Q: What does B2GP-PLYP-D3(BJ)//ωB97X-D3(BJ) give for LaBr2 → LaBr + Br (gas phase) (remark: not checked against measurements; a ground state's spin is unsure)?
A: The bond dissociation energy at 0 K is 4.66 eV.

Q: What does HSE06 hybrid DFT give for an O vacancy near the interface of amorphous HfO2 on amorphous In3GaZn2O8 (0.5 Å into the amorphous In3GaZn2O8 from interface 1, at a site bonded to 1 Ga + 1 Hf + 1 Zn, Fermi level at the VBM of amorphous In3GaZn2O8, against O2 molecules) (remark: one site in one model; not checked against measurements)?
A: The formation energy (charge +1) is 2.52 eV and the formation energy (charge 0) is 3.67 eV.

Q: What does rev-vdW-DF2 on r2SCAN+rVV10 geometries give for one Pt atom on free-standing monolayer 1T-PtSe2 with two Se vacancies, one in each face and as close as they can be (remark: not checked against measurements; leaving the opening costs more)?
A: The barrier to pass through the sheet from where it lands is 1.76 eV.

Q: What does transition-state theory with Eckart tunneling on ωB97M-V//ωB97X-D3(BJ) give for the gas-phase abstraction pathway from WF6 + SiCl3 to WF5 + SiCl3F (remark: not checked against measurements; strong spin-orbit coupling is left out)?
A: The log10 of the reaction probability per collision (100 °C, high-pressure limit) is -6.2, the log10 of the reaction probability per collision (200 °C, high-pressure limit) is -5.9, the log10 of the reaction probability per collision (300 °C, high-pressure limit) is -5.7 and the log10 of the reaction probability per collision (400 °C, high-pressure limit) is -5.5.

Q: What does r2SCAN+rVV10 give for one He atom in methylated silica glass (SiCOH) with three Si atoms per methyl group (simulation cell Si30C10O55H30) (static geometry at the minimum-energy site of one simulation cell, centre 2.98 Å from the closest atom of the guest-free glass, closest contact He···O = 2.99 Å) (remark: the glass is a bond-switching model)?
A: The Bader charge of He is -0.01 e, the largest displacement of an atom of the glass is 0.02 Å and the strain energy of the glass is 0.00 eV.

Q: What does r2SCAN+rVV10 give for the reaction Si-CH3 + H2S → Si-SH + CH4 of one molecule with one Si-CH3 bond in organosilicate glass (SiCOH) with two methyl groups to three Si (modelled as Si27C18O45H54) (at one 1.83 Å bond picked for a low transition state, with the attacked Si bonded to 3 O and 1 C, and the leaving C to 3 H and 1 Si at angles of 111°, 111° and 111° to the bond) (remark: the glass is a bond-switching model)?
A: The zero-point correction to the energy of the molecule beside the bond before it reacts (relative to the free gas and the empty glass) is 0.07 eV, the zero-point correction to the transition-state energy (relative to the free gas and the empty glass) is 0.02 eV and the zero-point correction to the reaction energy (from the free gas and the empty glass, with the by-product removed to the gas) is 0.08 eV.

Q: What does PBEsol ΔSCF on r2SCAN+rVV10 geometries give for a C atom (in C16H41N4Nb; bonded to 3 H and C; one of 9 alike) of reacted Nb(NtBu)(NEt2)3 (turned into C16H41N4Nb (with H2 from the slab, on O)) on α-cristobalite SiO2(101) with 4.9 single silanols per nm² (coverage 0.61 per nm²) (remark: its lab check passed, but had no case like this; other products may be lower)?
A: The core-level C 1s binding energy (from the vacuum level of the adsorbate-free surface, calibrated to one measured line) is 290.57 eV.

Task: estimate the rev-vdW-DF2 result for decomposition of surface-bound CHNH to HCN* and H* on Ru/Si-terminated CsCl-type RuSi (110) (remark: not checked against measurements).
Answer: reaction energy (each species adsorbed separately) 0.60 eV